Calculated properties

CsLiCaF4 in P4/mmm
functional: HSEsol
calculated energy band gap: 6.3 eV

Al5P2As3 in Imm2
functional: GFN1-xTB (tight binding)
bulk modulus B: 68 GPa